DFT results

According to LAK on r2SCAN geometries, an O atom (bonded to 1 Ga and 2 Zn; to 1 In, 1 Ga and 2 Zn without the defect; 2.67 Å from the defect) at an O vacancy (charge +2; the missing O was bonded to 1 Ga and 2 Zn; nearest metals Zn at 2.3 Å, Ga at 2.3 Å, Ga at 3.0 Å, Zn at 3.2 Å and Ga at 3.8 Å) in low-density non-crystalline InGaZnO$_4$ (mass density 5.53 g/cm³) (remark: such values missed their lab check; a learned potential made the glass; includes a lasting rearrangement of the glass) has a C_Q (e²qQ/h) of ¹⁷O of 4.65 MHz.